compound & symmetry & functional & remark & result \\
\hline
Er3CuSnS7 & P63 & hybrid DFT (HSE06) & - & high-frequency relative permittivity 6.71; index of refraction 2.59; birefringence Δn 0.000; reflectivity below the band gap 0.196; clamped-ion polarisability 39.2 Å³ per formula unit \\
tetragonal AgCa$_{2}$FeO$_{3}$Se & No. 129 & hybrid DFT (HSE06) & - & high-frequency relative permittivity 5.44; index of refraction 2.33; birefringence Δn 0.029; reflectivity below the band gap 0.160; clamped-ion polarisability 17.1 Å³ per formula unit \\
tetragonal nickel rhodite & No. 141 & r²SCAN+U and HSE06 & - & high-frequency relative permittivity 6.20; ionic permittivity 4.12; index of refraction 2.49; birefringence Δn 0.004; reflectivity below the band gap 0.182; clamped-ion polarisability 11.7 Å³ per formula unit \\
orthorhombic AlBa$_{3}$ClS$_{4}$ & No. 62 & hybrid DFT (HSE06) & - & high-frequency relative permittivity 4.25; index of refraction 2.06; birefringence Δn 0.036; reflectivity below the band gap 0.120; clamped-ion polarisability 30.5 Å³ per formula unit \\
monoclinic As$_{2}$Ba$_{2}$Sr & No. 14 & r²SCAN and r²SCAN+rVV10 & - & high-frequency relative permittivity 7.29; ionic permittivity 9.99; index of refraction 2.70; birefringence Δn 0.079; reflectivity below the band gap 0.211; clamped-ion polarisability 30.1 Å³ per formula unit \\
ZrCuSiAs-type AsLaOZn & - & DFT (r2SCAN) & - & high-frequency relative permittivity 8.84; ionic permittivity 15.3; index of refraction 2.97; birefringence Δn 0.406; reflectivity below the band gap 0.247; clamped-ion polarisability 13.2 Å³ per formula unit \\
trigonal In$_{2}$S$_{2}$Se & No. 164 & r²SCAN and r²SCAN+rVV10 & has imaginary modes & high-frequency relative permittivity 7.85; index of refraction 2.80; birefringence Δn 0.503; reflectivity below the band gap 0.225; clamped-ion polarisability 19.6 Å³ per formula unit; wavenumber of the highest-lying longitudinal polar phonon 302 cm^-1 \\
orthorhombic Ba$_{2}$La$_{2}$O$_{5}$ & No. 62 & DFT (r2SCAN) & - & high-frequency relative permittivity 3.83; ionic permittivity 18.2; index of refraction 1.96; birefringence Δn 0.010; reflectivity below the band gap 0.105; clamped-ion polarisability 21.6 Å³ per formula unit \\
monoclinic BaFe$_{4}$O$_{7}$Y & No. 5 & r²SCAN+U and HSE06 & has imaginary modes & high-frequency relative permittivity 5.12; index of refraction 2.26; birefringence Δn 0.527; reflectivity below the band gap 0.150; clamped-ion polarisability 24.7 Å³ per formula unit; wavenumber of the highest-lying longitudinal polar phonon 656 cm^-1 \\
orthorhombic BaS$_{4}$Sn$_{2}$ & No. 62 & r²SCAN and r²SCAN+rVV10 & has imaginary modes & high-frequency relative permittivity 5.53; index of refraction 2.35; birefringence Δn 0.260; reflectivity below the band gap 0.163; clamped-ion polarisability 31.5 Å³ per formula unit; wavenumber of the highest-lying longitudinal polar phonon 376 cm^-1 \\
orthorhombic AlFeO$_{5}$Ti & No. 36 & r²SCAN+U and HSE06 & - & high-frequency relative permittivity 4.35; ionic permittivity 11.3; index of refraction 2.08; birefringence Δn 0.119; reflectivity below the band gap 0.124; clamped-ion polarisability 10.9 Å³ per formula unit \\
orthorhombic hafnium oxide phosphate & No. 64 & hybrid DFT (HSE06) & - & high-frequency relative permittivity 3.02; index of refraction 1.74; birefringence Δn 0.110; reflectivity below the band gap 0.073; clamped-ion polarisability 16.3 Å³ per formula unit \\